crystal & symmetry & system & functional & remark & result \\
\hline
rutile SnO2 & P42/mnm & Fe on Sn's site, charge 0, spin 2, about D2h symmetry, nucleus: Sn with 6 O at 2.05 to 2.11 Å, 3.16 Å from the atom with the most spin, mean of 2 alike & HSE06 hybrid DFT & the isotropic part lacks core polarization & isotropic ¹¹⁹Sn hyperfine coupling a -61.7 MHz; axial ¹¹⁹Sn hyperfine coupling b (A∥ = a + 2b) -2.62 MHz \\
CuAl2 & I4/mcm & interstitial H, another low site, H next to 2 Al, 1.40 Å from the nearest ideal Al site & r²SCAN+rVV10 on rescaled r²SCAN geometries & not checked against measurements & relative energy (above r2SCAN's most stable site, which has H next to 2 Al; without zero-point energy) 0.00 eV \\
gaseous MoS⁻ & - & sextet, anion of: molybdenum monosulfide & ωB97X-D3(BJ) & - & Hirshfeld charge on the Mo atom -0.29 e; Hirshfeld charge on the S atom -0.71 e; Hirshfeld spin population on the Mo atom 4.87; Hirshfeld spin population on the S atom 0.13 \\
Cl on S's site in free-standing monolayer SnS (puckered) & - & - & r²SCAN+rVV10 & depends on the cell's size; a carrier spreads over the cell; not checked against measurements & formation energy when neutral (from Cl2 gas and α-S) 0.41 eV \\
Mo(OH)Cl₄ adsorbed on the Si-terminated (101̄1) surface of hexagonal MoSi₂ & - & - & rev-vdW-DF2 & the surface itself rearranges & shortest bond from adsorbate Mo to surface Si 2.56 Å; shortest bond from adsorbate Mo to surface Mo 3.12 Å; shortest bond from adsorbate Cl to surface Si 2.20 Å; shortest bond from adsorbate Cl to surface Mo 2.49 Å; shortest bond from adsorbate O to surface Si 1.74 Å; longest Mo-Cl bond length within the adsorbate 2.55 Å \\
bare CoSi2(111), ending in a Si-Co-Si trilayer & - & Sn atom (in C6H18N3Sn; bonded to 3 N, and to Co and 2 Si of the surface) of reacted Sn(NMe2)4 (split into C6H18N3Sn (on Co and Si) and C2H6N (on Si)), coverage 0.91 per nm² & RPBE ΔSCF on r²SCAN+rVV10 geometries & not checked against measurements; other products may be lower & core-level Sn 3d5/2 binding-energy shift (relative to Sn bonded to 4 N in gaseous Sn(NMe2)4, after adding the adsorbate-free surface's work function) -0.30 eV \\
gaseous HfF3 & - & name: hafnium trifluoride & ωB97M-V without VV10//ωB97X-D3(BJ) & not checked against measurements & mean static electronic polarizability 6.78 Å³ \\
cubic ruthenium monoaluminide & Pm3̄m, #221 & freestanding 0.63 nm thick membrane with (110) surface orientation, made, 3 atomic layers, with 7.9 F atoms/nm² adsorbed in an ordered layer on the top face, 300 K, current along [001] & RPBE on rescaled r²SCAN geometries & not checked against measurements & ballistic conductance per width (Fermi level shifted by -0.2 eV) 11.2 G₀/nm; ballistic conductance per width (Fermi level shifted by -0.1 eV) 9.35 G₀/nm; ballistic conductance per width (Fermi level shifted by +0.1 eV) 6.86 G₀/nm; ballistic conductance per width (Fermi level shifted by +0.2 eV) 7.12 G₀/nm \\